Calculated properties

According to rev-vdW-DF2, the dissociation of adsorbed Ir(CH₂CHCH₂)(CO)₃ into adsorbed Ir(CH₂CCH₂)(CO)₃ and H on O-precovered Ir(111) (7.4 O atoms per nm²) (A = 1.61 nm²) (remark: this method missed its lab check on clean surfaces' barriers; a ligand is bound by another atom than usual; an adsorbed state may be short-lived; the barrier may be far too high, as the path may not begin at the reactant's lowest pose) has an activation barrier from the adsorbed reactant of 0.81 eV.

At the HSE06 level, Bi on Al's site in alpha-AlF3 in R-3c (remark: spin-orbit coupling matters here, and is left out; the host's gap may be too narrow) shows a transition level above valence band (+1/0) of 2.46 eV and a transition level below conduction band (+1/0) of 8.09 eV.

According to r2SCAN, Co at the coincidence interface of Rh(111) with N-terminated WC-type TaN(0001) (substituting on the most compressed Rh site, one solute atom per 1.00 nm², matched at 16:13 surface cells, rotated by 13.9°, TaN strained by 1.5% and 1.5%) (remark: not checked against measurements; an idealized interface, with no sites tried inside the TaN) has a segregation energy from a substitutional site in bulk Rh (negative if bound) of -0.12 eV.

At the PBEsol + harmonic transition-state theory on rescaled r²SCAN geometries and vibrations level, an extra N atom in amorphous Ta4N (mean over cells, no tunneling) (remark: not checked against measurements; exchange with the host's own atoms wasn't searched, and may be easier; for H in metallic glasses such barriers are mostly above the measured ones; a learned potential made the glass; may be off by several orders of magnitude) shows a log10 of the diffusivity in m²/s (25 °C) of -43.0, a log10 of the diffusivity in m²/s (100 °C) of -35.7 and a log10 of the diffusivity in m²/s (400 °C) of -22.6.

According to transition-state theory on RPBE//r²SCAN+rVV10, the reaction OH* + H* → H2O(g) (recombinative desorption) at an adatom and the nearest rest atom (N-H and Ga-OH) on otherwise H-passivated GaN(0001) slab with the 2×2 N-adatom structure (surface supercell of 1.05 nm²) (remark: r2SCAN+rVV10 missed its lab check on barriers; the products lie above the transition state; the saddle may be that of another motion) has a log10 of the rate constant of crossing the barrier in s⁻¹ (700 °C) of 0.3, a log10 of the rate constant of crossing the barrier in s⁻¹ (900 °C) of 2.5 and a log10 of the rate constant of crossing the barrier in s⁻¹ (1100 °C) of 4.0.

At the HSE06 on r²SCAN geometries level, an O atom (bonded to 4 In; 3.38 Å from the defect) at an O vacancy with one H 3.8 Å away (charge -1; as H on metal; the missing O was bonded to 1 Ga and 2 Zn; the metals nearest to the vacant site are In at 1.6 Å, In at 1.8 Å, Zn at 1.9 Å, Zn at 3.5 Å and In at 3.6 Å) in amorphous mixed oxide of indium, gallium and zinc in the atomic proportions 5:1:3 (remark: such values missed their lab check; a learned potential made the glass; it may ionize in a larger cell; metals trap two of the electrons, and in HSE06 such forms are almost never as stable as charge +1) shows a quadrupole coupling C_Q of ¹⁷O of 1.37 MHz.

At the HSE06 level, the (Y_Hf–Al_Hf) defect complex in ordered Hf₀.₅Zr₀.₅O₂ in Pc, No. 7 (polar orthorhombic phase, Hf and Zr in alternate (001) planes, charge -1, spin 1/2, about C1 symmetry, nucleus: O with 1 Al at 1.90 Å, 1 Zr at 2.33 Å and 1 Y at 2.56 Å, with the most spin) (remark: this charge is never the stable one) shows a net p spin on the atom (in its PAW sphere) of 0.593 electrons.

At the PBEsol on r²SCAN geometries level, Ta on Ni's site in amorphous Ni50Ta50 (mean over sites) (remark: not checked against measurements; a learned potential made the glass; only 2 sites gave a value) shows a substitution energy (against bulk Ta and bulk Ni) of 1.07 eV.